* Cd₆SSe₂Te₃ (Cm, #8): PBEsol energy of formation -0.5 eV/atom